crystal & symmetry & functional & formation energy [eV per atom] \\
\hline
Ir2CuZn3 & Cmmm & r2SCAN & -0.22 \\
ordered Sr3As0.5P1.5 & P21/c & r2SCAN+rVV10 & -1.23 \\
CaPt2GeSi & P4/nmm & r2SCAN & -0.92 \\
MoNiIr & P21/m & r2SCAN & -0.21 \\
Ag2GaAl3 & P21/m & r2SCAN & 0.07 \\
LiO2 & Pbca & r2SCAN & -0.93 \\
BaPd3H6 & R3 & r2SCAN & -0.30 \\
Fe2Rh7Pt2 & P-1 & r2SCAN & -0.10 \\
SrPd2P3 & P21/c & r2SCAN & -0.80 \\
Ba2Pb2YCu3O8 & P2221 & r2SCAN+U & -1.98 \\
Rb2Np2PuSe6 & C2/m & r2SCAN+rVV10 & -1.76 \\
Ag2Au3F6 & R-3c & r2SCAN & -1.00 \\